Calculated properties

Compound	Symmetry	System	Theory	Result	experimental value
F2 H1 Li6 N6 Tc3	P6_3/mcm	-	hybrid DFT (HSE06)	mass per unit volume 4.96 g/cm^3; formation energy with respect to competing phases 22 meV/atom	-
europium nickel nitride (EuNi3N3)	C2/c	-	r2SCAN+rVV10	mass per unit volume 7.68 g/cm^3; formation energy with respect to competing phases 115 meV/atom; cohesive energy Ec 4.78 eV atom⁻¹; Fermi-level density of states 0.72 per eV per atom	-
aluminum monofluoride	P3	spin polarization neglected	DFT (r2SCAN)	mass per unit volume 2.86 g/cm^3; cohesive energy Ec 4.70 eV atom⁻¹; Fermi-level density of states 0.107 per eV per atom	-
Co1 Ge1 Ni4 Te2	R3m	-	DFT (r2SCAN)	mass per unit volume 8.22 g/cm^3; formation energy with respect to competing phases 187 meV/atom; cohesive energy Ec 4.00 eV atom⁻¹; Fermi-level density of states 0.67 per eV per atom	-
Ca1 F2 O1 Pt1	Pmm2	-	DFT (r2SCAN)	mass per unit volume 7.16 g/cm^3; formation energy with respect to competing phases 80 meV/atom; cohesive energy Ec 5.14 eV atom⁻¹; Fermi-level density of states 0.18 per eV per atom	-
tantalum telluride (Ta3Te5)	P6_3/mmc	-	r2SCAN+rVV10	mass per unit volume 9.53 g/cm^3; formation energy with respect to competing phases 148 meV/atom; cohesive energy Ec 4.97 eV atom⁻¹; Fermi-level density of states 0.51 per eV per atom	-
lanthanum vanadate	I4_1/a	-	DFT (r2SCAN)	mass per unit volume 5.22 g/cm^3; cohesive energy Ec 6.60 eV atom⁻¹	-
anti-bixbyite zinc nitride	-	spin polarization neglected	DFT (r2SCAN)	mass per unit volume 6.49 g/cm^3; cohesive energy Ec 2.83 eV atom⁻¹	Zn3N2 (cubic D5_3 type, Ia-3): density 6.22 g/cm³
TiSn3O5	C2/c	-	r2SCAN+rVV10	mass per unit volume 5.33 g/cm^3; formation energy with respect to competing phases 56 meV/atom; cohesive energy Ec 5.33 eV atom⁻¹	-
Sc-Zr-Pt compound ScZrPt6	R-3m	-	DFT (r2SCAN)	mass per unit volume 16.96 g/cm^3; formation energy with respect to competing phases -3 meV/atom; cohesive energy Ec 6.61 eV atom⁻¹; Fermi-level density of states 0.42 per eV per atom	-
scandium cobalt arsenide (Sc3CoAs2)	Pnma	-	DFT (r2SCAN)	mass per unit volume 5.27 g/cm^3; formation energy with respect to competing phases 69 meV/atom; cohesive energy Ec 4.85 eV atom⁻¹; Fermi-level density of states 0.33 per eV per atom	-
lanthanum molybdenum arsenide (La3MoAs5)	P1	-	r2SCAN+rVV10	mass per unit volume 6.45 g/cm^3; formation energy with respect to competing phases 87 meV/atom; cohesive energy Ec 5.01 eV atom⁻¹; Fermi-level density of states 0.13 per eV per atom	-
scandium tantalum nitride (ScTa3N6)	P2_1/c	-	DFT (r2SCAN)	mass per unit volume 10.99 g/cm^3; cohesive energy Ec 6.97 eV atom⁻¹; Fermi-level density of states 0.077 per eV per atom	-
ScFe	Pm-3m	-	DFT (r2SCAN)	mass per unit volume 4.92 g/cm^3; cohesive energy Ec 4.23 eV atom⁻¹; Fermi-level density of states 1.454 per eV per atom	-
yttrium manganese scandium oxide (YMn2ScO6)	P31m	-	DFT (r2SCAN)	mass per unit volume 4.86 g/cm^3; formation energy with respect to competing phases 6 meV/atom; cohesive energy Ec 6.17 eV atom⁻¹	-
Zr-Cu compound ZrCu3	Cmcm	spin polarization neglected	DFT (r2SCAN)	mass per unit volume 8.09 g/cm^3; cohesive energy Ec 4.44 eV atom⁻¹; Fermi-level density of states 0.58 per eV per atom	-
zirconium platinum antimonide (Zr2PtSb4)	P2_1/m	-	r2SCAN+rVV10	mass per unit volume 8.98 g/cm^3; formation energy with respect to competing phases 89 meV/atom; cohesive energy Ec 4.85 eV atom⁻¹; Fermi-level density of states 0.32 per eV per atom	-
N2 O6 Sn1	Pca2_1	-	r2SCAN+rVV10	mass per unit volume 3.69 g/cm^3; formation energy with respect to competing phases 78 meV/atom; cohesive energy Ec 4.08 eV atom⁻¹	-
BeAl2O4	Fd-3m	-	DFT (r2SCAN)	mass per unit volume 3.71 g/cm^3; formation energy with respect to competing phases 54 meV/atom; cohesive energy Ec 6.37 eV atom⁻¹	BeAl2O4 (chrysoberyl, Pnma): density 3.71 g/cm³ (single crystal, specific gravity)
gallium rhenium nitride (Ga2ReN3)	Pmc2_1	-	DFT (r2SCAN)	mass per unit volume 9.01 g/cm^3; formation energy with respect to competing phases 30 meV/atom; cohesive energy Ec 5.03 eV atom⁻¹; Fermi-level density of states 0.03 per eV per atom	-
yttrium silver palladium oxide (YAg3PdO4)	C2/m	-	DFT (r2SCAN)	mass per unit volume 5.83 g/cm^3; formation energy with respect to competing phases 178 meV/atom; cohesive energy Ec 4.30 eV atom⁻¹	-
iron aluminum carbide (Fe3AlC)	R-3m	-	DFT (r2SCAN)	mass per unit volume 6.18 g/cm^3; cohesive energy Ec 5.07 eV atom⁻¹; Fermi-level density of states 0.641 per eV per atom	-
vanadium oxide (V5O6)	R-3	-	r2SCAN+U	mass per unit volume 5.16 g/cm^3; formation energy with respect to competing phases 24 meV/atom	-
Ga1 N5 Si3	P-6	-	DFT (r2SCAN)	mass per unit volume 3.76 g/cm^3; formation energy with respect to competing phases 215 meV/atom; cohesive energy Ec 5.46 eV atom⁻¹	-